AgSc5Se8 (space group No. 82); DFT (PBEsol); directional harmonic mean hole mass ⟨1/mh*⟩⁻¹: 1.280 m₀
S3Se2Zn5 (space group No. 8); DFT (r2SCAN); directional harmonic mean hole mass ⟨1/mh*⟩⁻¹: 0.381 m₀